{"compound": "orthorhombic TiTaAl6", "space_group": "Cmmm, orthorhombic", "system": "(001) in-plane biaxial strain of -3%", "method": "DFT (LDA)", "longest distance from Ta to its first shell of neighbours [Å]": 2.787, "strain normal to the (001) plane [%]": 0.853}
{"compound": "Ta2O5", "space_group": "Cmmm", "system": "-2% uniaxial strain along [010]", "method": "DFT (PBE)", "longest distance from Ta to its first shell of neighbours [Å]": 2.184, "mean transverse strain [%]": 0.569}
{"compound": "monoclinic Ta3CN2", "space_group": "C2/m, monoclinic", "system": "uniaxial strain ε = +1% along [100]", "method": "DFT (r2SCAN)", "longest distance from Ta to its first shell of neighbours [Å]": 2.404, "mean transverse strain [%]": -0.262}
{"compound": "orthorhombic Y2TaNbO8", "space_group": "Immm, orthorhombic", "system": "under 10 GPa pressure", "method": "DFT (PBE)", "longest distance from Ta to its first shell of neighbours [Å]": 2.034, "change in volume [%]": -5.207}
{"compound": "VTaO4", "space_group": "Cmmm", "system": "at 10 GPa", "method": "DFT (PBEsol)", "longest distance from Ta to its first shell of neighbours [Å]": 1.985, "change in volume [%]": -3.957}
{"compound": "orthorhombic lanthanum orthotantalate", "system": "(001) in-plane biaxial strain of +2.4%", "method": "DFT (PBEsol)", "longest distance from Ta to its first shell of neighbours [Å]": 2.042, "strain normal to the (001) plane [%]": -2.103}
{"compound": "orthorhombic Hf2ZrTaO8", "space_group": "Pmm2, orthorhombic", "system": "(001) in-plane biaxial strain of +1%", "method": "DFT (PBE)", "longest distance from Ta to its first shell of neighbours [Å]": 2.059, "strain normal to the (001) plane [%]": -0.432}
{"compound": "orthorhombic Lu2TaNbO8", "space_group": "Immm, orthorhombic", "method": "DFT (r2SCAN)", "longest distance from Ta to its first shell of neighbours [Å]": 2.037}
{"compound": "monoclinic ZrTa2C3", "space_group": "C2/m, monoclinic", "system": "(001) in-plane biaxial strain of +0.75%", "method": "DFT (PBEsol)", "longest distance from Ta to its first shell of neighbours [Å]": 2.271, "strain normal to the (001) plane [%]": -0.512}
{"compound": "orthorhombic ZrTaTi2Si4", "space_group": "Cmmm, orthorhombic", "method": "DFT (PBEsol)", "longest distance from Ta to its first shell of neighbours [Å]": 2.891}
{"compound": "orthorhombic TaWCN", "space_group": "Pmm2, orthorhombic", "system": "(001) in-plane biaxial strain of +1%", "method": "DFT (PBEsol)", "longest distance from Ta to its first shell of neighbours [Å]": 2.225, "strain normal to the (001) plane [%]": -0.560}
{"compound": "monoclinic Ta3NbC4", "space_group": "C2/m, monoclinic", "system": "uniaxial strain ε = +0.8% along [010]", "method": "DFT (r2SCAN)", "longest distance from Ta to its first shell of neighbours [Å]": 2.240, "mean transverse strain [%]": -0.186}